{"formula": "InB2N2P", "sg": "P3m1", "xc": "SCAN", "ΔHf [eV atom⁻¹]": -0.18}
{"formula": "Dy6NiSi2Se14", "sg": "P3", "xc": "PBE", "ΔHf [eV atom⁻¹]": -1.62}
{"formula": "Ni4Sb3S5", "sg": "R3", "xc": "r2SCAN", "ΔHf [eV atom⁻¹]": -0.32}
{"formula": "Mg3Si2GeAs6", "sg": "P31m", "xc": "MACE-MPA-0 (machine-learned potential)", "ΔHf [eV atom⁻¹]": -0.18}
{"formula": "ordered Mo0.5W0.5PI", "sg": "P-6m2", "xc": "LAK", "remark": "doubtful: it includes the strain energy of another functional's geometry", "ΔHf [eV atom⁻¹]": 0.34}
{"formula": "Zr2HfSiO8", "sg": "Cmmm", "xc": "r2SCAN", "remark": "doubtful: it includes the strain energy of another functional's geometry", "ΔHf [eV atom⁻¹]": -3.38}
{"formula": "RuNiSi2", "sg": "P21", "xc": "LDA", "ΔHf [eV atom⁻¹]": -0.68}
{"formula": "ordered Al0.25In0.75As", "sg": "P-43m", "xc": "SevenNet-l3i5 (machine-learned potential)", "ΔHf [eV atom⁻¹]": -0.30}
{"formula": "Ti4NbN5", "sg": "Immm", "xc": "vdW-DF2", "ΔHf [eV atom⁻¹]": -1.78}
{"formula": "CaMnNiP2", "sg": "I-4m2", "xc": "AM05", "remark": "doubtful: it includes the strain energy of another functional's geometry", "ΔHf [eV atom⁻¹]": -0.87}
{"formula": "ordered TaTe1.5Se0.5", "sg": "P3m1", "xc": "MACE-MPA-0 (machine-learned potential)", "remark": "doubtful: it includes the strain energy of another functional's geometry", "ΔHf [eV atom⁻¹]": -0.46}
{"formula": "Fe2CoPtB2", "sg": "Pma2", "xc": "PET-OMat-S (machine-learned potential)", "ΔHf [eV atom⁻¹]": -0.18}
{"formula": "ZnGeN2", "sg": "Ima2", "xc": "PET-OMat-S (machine-learned potential)", "ΔHf [eV atom⁻¹]": 0.18}
{"formula": "TiMoN", "sg": "I-4m2", "xc": "PET-OMAD-S (machine-learned potential)", "ΔHf [eV atom⁻¹]": -0.98}
{"formula": "YScAlN3", "sg": "P3m1", "xc": "PET-OMAD-S (machine-learned potential)", "ΔHf [eV atom⁻¹]": -1.64}
{"formula": "ordered Cd0.75Mg0.25Se0.75Te0.25", "sg": "P3m1", "xc": "PET-OMAD-S (machine-learned potential)", "ΔHf [eV atom⁻¹]": -0.63}
{"formula": "Ca5Fe17Ge8", "sg": "Amm2", "xc": "PBE", "ΔHf [eV atom⁻¹]": -0.14}
{"formula": "GaVCGe", "sg": "P3m1", "xc": "PET-OMat-S (machine-learned potential)", "ΔHf [eV atom⁻¹]": 0.46}
{"formula": "BiRuFe2O6", "sg": "R3", "xc": "PW91", "remark": "not the ground state; doubtful: it includes the strain energy of another functional's geometry", "ΔHf [eV atom⁻¹]": -1.00}
{"formula": "Pb3Zn3TeS2Se3", "sg": "P31m", "xc": "PBEsol", "remark": "doubtful: it includes the strain energy of another functional's geometry", "ΔHf [eV atom⁻¹]": -0.41}
{"formula": "Ge2N2O", "sg": "Cmc21", "xc": "PBE", "remark": "doubtful", "ΔHf [eV atom⁻¹]": -0.49}
{"formula": "InBPAs", "sg": "P3m1", "xc": "PET-MAD-S 1.6 (machine-learned potential)", "ΔHf [eV atom⁻¹]": 0.03}
{"formula": "LaAl2GaO6", "sg": "R3", "xc": "PBEsol", "ΔHf [eV atom⁻¹]": -2.81}
{"formula": "PbSi5C3Ge3", "sg": "Pm", "xc": "PET-OMat-S (machine-learned potential)", "ΔHf [eV atom⁻¹]": 0.32}